Relaxed structures from a DFT study of the etch step (*N)SiF3 + HF(g) + H2O(g) → *NH + H2O(g) + SiF4(g) (HF breaking the last Si-N back bond, with H2O as the proton's relay; once the site has reacted with 2 HF; the site also has a dative bond to *NH2) on amorphous Si3N4 with 4.3 NH2 and 4.3 NH per nm²

They can include metastable forms, forms that only their symmetry keeps from distorting, and reference structures, such as a clean host or a free molecule. Many lattices were held, and may come from another functional. Learned potentials proposed many of the starting structures, and made any amorphous part.

A slab (4 F, 31 H, 45 N, 1 O and 31 Si atoms), relaxed in r2SCAN+rVV10 with the first 39 atoms held:
112
Lattice="10.7284 0 0 0.5929 10.8538 0 0 0 27.5" pbc="T T F"
H 2.188 4.547 6
H 5.754 2.33 6.18
H 10.494 4.261 6.169
H 3.997 7.335 6.398
H 6.981 8.052 6.417
H 3.483 2.948 6.589
H 6.258 10.457 6.727
H 5.228 4.859 6.786
Si 1.007 4.577 6.898
H 1.956 8.568 7.009
H 10.335 1.802 7.178
N 3.734 6.919 7.282
Si 5.192 1.868 7.478
N 3.711 2.662 7.536
N 8.811 6.255 7.483
H 2.967 10.382 7.474
N 5.474 0.144 7.553
H 8.732 0.884 7.605
H 11.187 8.916 7.608
N 0.959 6.191 7.706
Si 7.428 7.49 7.714
N 8.138 0.096 7.828
Si 4.791 5.75 7.882
Si 2.231 7.385 7.867
N 10.335 8.554 8.019
N 1.193 3.546 8.275
Si 10.277 6.88 8.401
N 3.258 10.443 8.433
Si 10.619 2.415 8.501
N 6.178 6.616 8.522
Si 6.697 0.455 8.707
N 6.376 2.136 8.839
Si 2.889 3.427 8.774
Si 9.291 9.658 8.783
Si 8.696 4.95 8.914
N 7.897 8.588 8.904
N 9.094 3.269 8.985
N 3.942 4.813 9.137
N 2.371 7.853 9.543
Si 2.255 0.797 9.62
N 0.533 1.122 9.552
Si 3.481 9.26 9.634
Si 7.493 3.031 9.83
N 9.81 5.958 9.787
N 7.275 4.736 9.891
N 4.977 8.637 10.013
Si 6.64 8.913 10.043
N 3.008 2.296 10.059
Si 6.445 6.205 10.221
N 7.108 10.531 10.345
N 9.647 10.508 10.314
Si 3.942 5.102 10.812
N 3.4 10.562 10.814
Si 10.541 0.212 10.881
Si 1.947 7.106 11.084
N 7.052 7.596 11.094
H 0.375 3.67 11.249
N 2.319 5.417 11.167
N 5.041 6.276 11.244
N 7.717 2.412 11.449
Si 10.021 5.711 11.465
Si 8.429 10.314 11.511
N 4.648 3.799 11.642
Si 4.711 7.928 11.624
N 0.958 9.635 11.626
Si 3.629 2.473 11.67
N 10.281 4.02 11.735
N 11.103 7.022 11.763
H 2.003 5.078 12.074
N 3.04 7.981 12.142
N 4.726 1.241 12.19
N 10.51 1.316 12.243
Si 9.361 2.671 12.315
Si 4.354 10.675 12.266
Si 10.62 8.53 12.439
N 8.953 8.864 12.378
Si 6.411 1.698 12.457
N 8.717 6.025 12.521
H 4.866 4.188 12.553
Si 7.908 7.508 12.567
N 5.275 9.27 12.591
N 2.362 2.596 12.843
N 7.372 0.37 12.91
Si 2.124 9.29 12.87
Si 1.268 1.298 13.198
H 8.505 5.423 13.313
N 2.918 10.749 13.346
H 5.625 9.043 13.52
H 7.799 10.619 13.704
N 0.841 8.742 13.895
N 6.165 2.723 13.958
N 9.102 2.847 14.001
N 7.03 7.597 14.049
H 6.644 3.695 14.078
F 3.662 4.376 14.147
H 5.176 2.892 14.151
Si 2.424 3.313 14.437
H 8.674 3.699 14.366
H 6.849 6.669 14.444
H 8.69 2.048 14.466
H 0.948 8.005 14.581
F 7.301 4.837 14.721
N 0.975 1.983 14.802
H 6.511 2.265 14.815
H 10.767 2.425 14.844
H 7.51 8.137 14.761
F 1.404 4.477 14.85
H 1.138 1.382 15.602
F 3.277 2.579 15.602
H 7.336 3.78 16.07
O 7.346 2.895 16.507
H 6.819 2.99 17.304

A slab (4 F, 31 H, 45 N, 1 O and 31 Si atoms), relaxed in r2SCAN+rVV10 with the first 39 atoms held:
112
Lattice="10.7284 0 0 0.5929 10.8538 0 0 0 27.5" pbc="T T F"
H 2.188 4.547 6
H 5.754 2.33 6.18
H 10.494 4.261 6.169
H 3.997 7.335 6.398
H 6.981 8.052 6.417
H 3.483 2.948 6.589
H 6.258 10.457 6.727
H 5.228 4.859 6.786
Si 1.007 4.577 6.898
H 1.956 8.568 7.009
H 10.335 1.802 7.178
N 3.734 6.919 7.282
Si 5.192 1.868 7.478
N 3.711 2.662 7.536
N 8.811 6.255 7.483
H 2.967 10.382 7.474
N 5.474 0.144 7.553
H 8.732 0.884 7.605
H 11.187 8.916 7.608
N 0.959 6.191 7.706
Si 7.428 7.49 7.714
N 8.138 0.096 7.828
Si 4.791 5.75 7.882
Si 2.231 7.385 7.867
N 10.335 8.554 8.019
N 1.193 3.546 8.275
Si 10.277 6.88 8.401
N 3.258 10.443 8.433
Si 10.619 2.415 8.501
N 6.178 6.616 8.522
Si 6.697 0.455 8.707
N 6.376 2.136 8.839
Si 2.889 3.427 8.774
Si 9.291 9.658 8.783
Si 8.696 4.95 8.914
N 7.897 8.588 8.904
N 9.094 3.269 8.985
N 3.942 4.813 9.137
N 2.371 7.853 9.543
Si 2.252 0.793 9.627
N 0.525 1.123 9.561
Si 3.487 9.26 9.629
Si 7.491 3.025 9.85
N 9.812 5.962 9.782
N 7.281 4.737 9.9
N 4.978 8.624 10.004
Si 6.641 8.912 10.043
N 3.005 2.286 10.054
Si 6.439 6.199 10.217
N 7.104 10.526 10.346
N 9.643 10.491 10.323
Si 3.946 5.092 10.819
N 3.398 10.549 10.821
Si 10.52 0.237 10.893
N 2.315 5.407 11.146
Si 1.963 7.088 11.063
N 7.053 7.588 11.099
H 0.399 3.667 11.188
N 5.043 6.272 11.254
Si 10.052 5.701 11.444
N 7.737 2.41 11.463
Si 8.417 10.315 11.521
N 4.643 3.784 11.599
Si 4.709 7.926 11.617
N 0.945 9.657 11.643
Si 3.643 2.461 11.67
N 10.321 4.018 11.699
N 0.395 7.02 11.748
H 2.033 5.095 12.073
N 3.034 7.97 12.133
N 4.732 1.235 12.216
N 10.495 1.33 12.266
Si 9.353 2.704 12.287
Si 4.367 10.682 12.277
Si 10.619 8.516 12.386
N 8.963 8.841 12.384
H 5.06 4.036 12.491
N 8.769 6.02 12.535
Si 6.419 1.729 12.563
Si 7.924 7.485 12.554
N 5.249 9.255 12.597
N 2.35 2.6 12.822
Si 2.147 9.297 12.83
N 7.374 0.35 12.904
Si 1.268 1.309 13.211
H 8.522 5.286 13.19
N 2.907 10.745 13.347
H 5.801 9.108 13.437
H 8.026 10.722 13.79
N 6.172 2.803 13.862
N 9.018 3.183 13.915
F 3.305 4.702 13.942
N 0.857 8.675 13.893
N 7.023 7.614 14.025
H 6.895 3.413 14.205
H 6.363 6.878 14.249
Si 2.317 3.453 14.344
H 9.759 3.736 14.332
H 1.029 7.823 14.42
H 5.367 2.73 14.467
H 8.641 2.51 14.57
F 1.092 4.455 14.703
H 10.957 9.613 14.74
N 1.046 1.949 14.837
H 7.578 7.82 14.847
H 10.83 2.221 15.085
F 10.46 10.299 15.37
F 3.268 2.953 15.543
H 1.377 1.329 15.594
H 0.953 10.617 16.57
O 1.122 0.168 17.032
H 2.327 10.303 17.211

A slab (3 F, 28 H, 45 N and 31 Si atoms), relaxed in r2SCAN+rVV10 with the first 39 atoms held:
107
Lattice="10.7284 0 0 0.5929 10.8538 0 0 0 27.5" pbc="T T F"
H 2.188 4.547 6
H 5.754 2.33 6.18
H 10.494 4.261 6.169
H 3.997 7.335 6.398
H 6.981 8.052 6.417
H 3.483 2.948 6.589
H 6.258 10.457 6.727
H 5.228 4.859 6.786
Si 1.007 4.577 6.898
H 1.956 8.568 7.009
H 10.335 1.802 7.178
N 3.734 6.919 7.282
Si 5.192 1.868 7.478
N 3.711 2.662 7.536
N 8.811 6.255 7.483
H 2.967 10.382 7.474
N 5.474 0.144 7.553
H 8.732 0.884 7.605
H 11.187 8.916 7.608
N 0.959 6.191 7.706
Si 7.428 7.49 7.714
N 8.138 0.096 7.828
Si 4.791 5.75 7.882
Si 2.231 7.385 7.867
N 10.335 8.554 8.019
N 1.193 3.546 8.275
Si 10.277 6.88 8.401
N 3.258 10.443 8.433
Si 10.619 2.415 8.501
N 6.178 6.616 8.522
Si 6.697 0.455 8.707
N 6.376 2.136 8.839
Si 2.889 3.427 8.774
Si 9.291 9.658 8.783
Si 8.696 4.95 8.914
N 7.897 8.588 8.904
N 9.094 3.269 8.985
N 3.942 4.813 9.137
N 2.371 7.853 9.543
Si 2.251 0.794 9.625
N 0.524 1.12 9.559
Si 3.485 9.26 9.63
Si 7.493 3.025 9.846
N 9.813 5.96 9.781
N 7.28 4.735 9.901
N 4.978 8.624 10.002
Si 6.64 8.911 10.041
N 2.996 2.292 10.062
Si 6.438 6.198 10.215
N 7.103 10.525 10.345
N 9.642 10.492 10.323
Si 3.935 5.104 10.817
N 3.408 10.557 10.814
Si 10.526 0.222 10.89
N 2.307 5.424 11.147
Si 1.949 7.111 11.075
N 7.058 7.584 11.09
H 0.392 3.678 11.165
N 5.042 6.274 11.254
Si 10.056 5.715 11.446
N 7.741 2.41 11.462
Si 8.418 10.311 11.52
N 4.62 3.795 11.612
Si 4.702 7.928 11.613
N 0.956 9.651 11.639
Si 3.638 2.461 11.674
N 10.328 4.026 11.7
N 11.111 7.036 11.757
H 2.01 5.1 12.065
N 3.038 7.98 12.137
N 4.732 1.24 12.218
N 10.499 1.331 12.257
Si 9.361 2.708 12.278
Si 4.37 10.678 12.266
Si 10.626 8.535 12.445
N 8.954 8.843 12.395
H 5.046 4.055 12.496
N 8.771 6.022 12.54
Si 7.921 7.484 12.546
Si 6.421 1.732 12.552
N 5.269 9.258 12.583
N 2.344 2.592 12.846
N 7.384 0.362 12.907
Si 2.133 9.292 12.866
Si 1.264 1.282 13.198
H 8.493 5.269 13.158
N 2.929 10.745 13.341
H 5.774 9.102 13.451
H 7.886 10.656 13.743
N 6.183 2.796 13.865
N 9.025 3.19 13.905
N 0.855 8.735 13.9
F 3.355 4.668 14.012
N 6.993 7.58 14.012
H 6.868 3.474 14.159
H 6.275 6.876 14.152
H 9.76 3.738 14.338
H 5.354 2.765 14.439
Si 2.348 3.433 14.353
H 8.576 2.558 14.553
H 0.976 7.984 14.567
N 1 1.848 14.848
F 1.113 4.387 14.757
H 7.561 7.621 14.851
H 10.789 2.121 15.11
H 1.39 1.23 15.551
F 3.233 2.872 15.575
